First-principles data

According to HSE06@PBE, Al1 B1 N2 (P3m1) (at 2 GPa) has a calculated smallest direct gap of 6.588 eV.
According to HSE06@PBE, GeSi2O6 (C222) (-2% biaxial strain in the (100) plane) has a calculated smallest direct gap of 6.550 eV.
According to EAM (force field), Fe2CoPt (Pmmm) has a shear modulus (Hill average) of 40.34 GPa, a Young's modulus (Hill average) of 112.1 GPa, a Poisson's ratio (Hill average) of 0.390, a longitudinal speed of sound in a polycrystal of 4.192 km/s, a transverse speed of sound in a polycrystal of 1.781 km/s and an elastic Debye temperature of 262.3 K.
At the SevenNet-l3i5 (machine-learned potential) level, Cu3 S2 Se1 (P6̄m2) ([0001] axis strained uniaxially by +1.2%) shows an energy relative to the unstrained cell of 1.024 meV/atom and a uniaxial stress, positive in tension of 1.506 GPa.